DFT results

[harmonic transition-state theory on r²SCAN+rVV10//rev-vdW-DF2] Co(PF3)4(a) → Co(PF3)3(a) + PF3(a), CoSi2(110), Co/Si termination (remark: the same calculation in rev-vdW-DF2 missed its lab check on barriers): log10 of the forward rate constant in s⁻¹ at 200 °C = 9.3, log10 of the forward rate constant in s⁻¹ at 300 °C = 9.6, log10 of the forward rate constant in s⁻¹ at 400 °C = 9.8, log10 of the backward rate constant in site⁻¹ s⁻¹ at 300 °C and unit coverages = -18.8
[harmonic transition-state theory on RPBE//rev-vdW-DF2] the reaction SiH4* → SiH3* + H* on Ru/Si-terminated CsCl-type RuSi(110) precovered with 8.2 Cl per nm², 0.97 nm² cell (remark: the surface itself rearranges; the layer has a lower arrangement that the search missed; the layer rearranges into a higher form than its reference, and a lower one may exist; the search may have missed a lower arrangement of the layer; the reactant is unbound in this method, so this means little): log10 of the forward rate constant in s⁻¹ at 200 °C = 9.0, log10 of the forward rate constant in s⁻¹ at 300 °C = 9.7, log10 of the forward rate constant in s⁻¹ at 400 °C = 10.2
[harmonic transition-state theory on r²SCAN+rVV10//rev-vdW-DF2] reaction Al(CH3)2Cl* → Al(CH3)2* + Cl* on Al-terminated RuAl(100) precovered with 2.5 Me-amd per nm², 1.61 nm² cell, Me-amd: N,N'-dimethylacetamidinate (remark: the same calculation in rev-vdW-DF2 missed its lab check on clean surfaces' barriers; the saddle has no imaginary mode on a rigid slab; the layer rearranges into a higher form than its reference, and a lower one may exist; may be too fast, as any rise to the separated fragments isn't counted): log10 of the forward rate constant in s⁻¹ at 200 °C = 7.9, log10 of the forward rate constant in s⁻¹ at 300 °C = 8.8, log10 of the forward rate constant in s⁻¹ at 400 °C = 9.4
[harmonic transition-state theory on r²SCAN+rVV10//rev-vdW-DF2] N2H4* → NH2NH* + H* on Cp-precovered Mo(321) (2.4 Cp/nm²), simulation cell of 1.67 nm² in the surface plane (remark: the same calculation in rev-vdW-DF2 missed its lab check on clean surfaces' barriers; the layer has a lower arrangement that the search missed): log10 of the forward rate constant in s⁻¹ at 200 °C = 10.3, log10 of the forward rate constant in s⁻¹ at 300 °C = 10.8, log10 of the forward rate constant in s⁻¹ at 400 °C = 11.1, log10 of the backward rate constant in site⁻¹ s⁻¹ at 300 °C and unit coverages = 1.1
[harmonic transition-state theory on RPBE//rev-vdW-DF2] surface reaction AlClI3* → AlI3* + Cl* over θ-CuAl2(101) (Al/Cu termination) (remark: the path may rise further; only an estimate, as no saddle converged; further bonds break past the saddle): log10 of the forward rate constant in s⁻¹ at 200 °C = 8.6, log10 of the forward rate constant in s⁻¹ at 300 °C = 9.3, log10 of the forward rate constant in s⁻¹ at 400 °C = 9.8, log10 of the backward rate constant in site⁻¹ s⁻¹ at 300 °C and unit coverages = 3.6
[harmonic transition-state theory on RPBE//rev-vdW-DF2] dissociation of cyclo[CH(O)CHCH2CH2CHCH]* into chd* and O* on the Rh(100) surface, chd: 1,3-cyclohexadiene: log10 of the forward rate constant in s⁻¹ at 200 °C = 4.5, log10 of the forward rate constant in s⁻¹ at 300 °C = 6.0, log10 of the forward rate constant in s⁻¹ at 400 °C = 7.2, log10 of the backward rate constant in site⁻¹ s⁻¹ at 300 °C and unit coverages = -0.7
[harmonic transition-state theory on RPBE//rev-vdW-DF2] the reaction Ti(NH2)Cp2* → TiCp2(NH)* + H* on N/Ti-terminated TiN(100): log10 of the forward rate constant in s⁻¹ at 200 °C = 2.8, log10 of the forward rate constant in s⁻¹ at 300 °C = 4.6, log10 of the forward rate constant in s⁻¹ at 400 °C = 5.8, log10 of the backward rate constant in site⁻¹ s⁻¹ at 300 °C and unit coverages = 6.3
[harmonic transition-state theory on RPBE//rev-vdW-DF2] reaction Al(MeCp)Cl2* → Al(MeCp)Cl* + Cl* on Al-terminated D023-ZrAl3(110): log10 of the forward rate constant in s⁻¹ at 200 °C = 12.3, log10 of the forward rate constant in s⁻¹ at 300 °C = 12.4, log10 of the forward rate constant in s⁻¹ at 400 °C = 12.4, log10 of the backward rate constant in site⁻¹ s⁻¹ at 300 °C and unit coverages = 10.7, log10 of the probability of reaction per surface impingement from the gas at 300 °C = 0.0
[harmonic transition-state theory on r²SCAN+rVV10//rev-vdW-DF2] dissociation of adsorbed IrCl(CO)3 into adsorbed Ir(CO)3 and Cl on C2H5-precovered Ir(111) (3.9 C2H5 per nm²), simulation cell of 1.03 nm² in the surface plane (remark: the same calculation in rev-vdW-DF2 missed its lab check on clean surfaces' barriers; the layer rearranges into a higher form than its reference, and a lower one may exist; an adsorbed state may be short-lived; it may split as it lands; the saddle has no imaginary mode on a rigid slab; may be too fast, as any rise to the separated fragments isn't counted): log10 of the forward rate constant in s⁻¹ at 200 °C = 8.3, log10 of the forward rate constant in s⁻¹ at 300 °C = 9.0, log10 of the forward rate constant in s⁻¹ at 400 °C = 9.5
[harmonic transition-state theory on optB88-vdW//rev-vdW-DF2] reaction IrCl(CO)3* + H* → Ir(CO)3* + HCl* on Si-terminated IrSi(011) (axes b < a < c) precovered with 10.2 H per nm², simulation cell of 1.57 nm² in the surface plane (remark: the same calculation in rev-vdW-DF2 missed its lab check on clean surfaces' barriers; the layer rearranges into a higher form than its reference, and a lower one may exist; only an estimate, as no saddle converged; may be too fast, as any rise to the separated fragments isn't counted): log10 of the site-normalized forward rate constant in s⁻¹ at unit coverages, 200 °C = -2.1, log10 of the site-normalized forward rate constant in s⁻¹ at unit coverages, 300 °C = 0.6, log10 of the site-normalized forward rate constant in s⁻¹ at unit coverages, 400 °C = 2.5
[harmonic transition-state theory on rev-vdW-DF2] elementary step Al(CH3)3* → Al(CH3)2* + CH3* on RhAl(110) (Al/Rh termination) precovered with 11.9 F per nm², simulation cell of 1.01 nm² in the surface plane (remark: this method missed its lab check on clean surfaces' barriers; the surface itself rearranges; the layer rearranges into a lower form than its reference; an adsorbed state may be short-lived; it may split as it lands; the layer has a lower arrangement that the search missed; the saddle has no imaginary mode on a rigid slab; counts from the reactant's rearranged layer; may include a further rebuilding of the surface; may be too fast, as any rise to the separated fragments isn't counted): log10 of the forward rate constant in s⁻¹ at 200 °C = 11.9, log10 of the forward rate constant in s⁻¹ at 300 °C = 12.0, log10 of the forward rate constant in s⁻¹ at 400 °C = 12.0
[harmonic transition-state theory on rev-vdW-DF2] CH3N* → CH2N* + H* step on a η2-CuAl(001) slab with Al/Cu termination, Miller indices referred to axes b < c < a (remark: this method missed its lab check on barriers): log10 of the forward rate constant in s⁻¹ at 200 °C = 9.6, log10 of the forward rate constant in s⁻¹ at 300 °C = 10.1, log10 of the forward rate constant in s⁻¹ at 400 °C = 10.4, log10 of the backward rate constant in site⁻¹ s⁻¹ at 300 °C and unit coverages = 11.1
[harmonic transition-state theory on rev-vdW-DF2] reaction Ru(CH2CHCHCH2)(PhEt)* + O* → Ru(CH2CHCHCH)(PhEt)* + OH* on Ru(0001), PhEt: ethylbenzene (remark: this method missed its lab check on barriers; a bond is so stretched that an adsorbate may be little more than its pieces; the barrier may be far too high, as the path may not begin at the reactant's lowest pose): log10 of the site-normalized forward rate constant in s⁻¹ at unit coverages, 200 °C = -3.7, log10 of the site-normalized forward rate constant in s⁻¹ at unit coverages, 300 °C = -1.0, log10 of the site-normalized forward rate constant in s⁻¹ at unit coverages, 400 °C = 1.0
[harmonic transition-state theory on rev-vdW-DF2] P loss from adsorbed Mo(NH3)P(PF3)4 to give Mo(NH3)(PF3)4* and P* on β-Mo2N(001) with Mo/N termination (remark: this method missed its lab check on barriers): log10 of the forward rate constant in s⁻¹ at 200 °C = 4.0, log10 of the forward rate constant in s⁻¹ at 300 °C = 5.5, log10 of the forward rate constant in s⁻¹ at 400 °C = 6.6, log10 of the backward rate constant in site⁻¹ s⁻¹ at 300 °C and unit coverages = 4.2
[harmonic transition-state theory on RPBE//rev-vdW-DF2] reaction TiCl4* → TiCl3* + Cl* on Al-terminated γ-TiAl(110) precovered with 8.8 Cl per nm², simulation cell of 1.37 nm² in the surface plane (remark: the surface itself rearranges; the layer has a lower arrangement that the search missed; the layer rearranges into a higher form than its reference, and a lower one may exist; the search may have missed a lower arrangement of the layer; may include a further rebuilding of the surface; the layer is metastable; only an estimate, as no saddle converged; may be too fast, as any rise to the separated fragments isn't counted; the reactant is unbound in this method, so this means little): log10 of the forward rate constant in s⁻¹ at 200 °C = -31.1, log10 of the forward rate constant in s⁻¹ at 300 °C = -23.7, log10 of the forward rate constant in s⁻¹ at 400 °C = -18.6
[harmonic transition-state theory on r²SCAN+rVV10//rev-vdW-DF2] reaction Ti(N(CH3)2)3(Cp)* → Ti(cyclo[CCHCHCHCH])(N(CH3)2)3* + H* on Si-terminated C54-TiSi2(111) precovered with 3.3 N(CH3)2 per nm², simulation cell of 1.82 nm² in the surface plane (remark: the same calculation in rev-vdW-DF2 missed its lab check on clean surfaces' barriers; the barrier may be far too high, as the top wasn't joined to the reactant; no saddle, as the path falls straight to the products; may be too fast, as any rise to the separated fragments isn't counted): log10 of the forward rate constant in s⁻¹ at 200 °C = -7.9, log10 of the forward rate constant in s⁻¹ at 300 °C = -4.4, log10 of the forward rate constant in s⁻¹ at 400 °C = -1.9, log10 of the reactive uptake coefficient at 300 °C, excluding site blocking by the layer = -16.6